| Crystal | Space group | Theory | Compression modulus [GPa] |
|---|---|---|---|
| K4ZnAsP | #160 | PBE | 16 |
| AgCuZn3 | #156 | PET-OMAD-S (machine-learned potential) | 95 |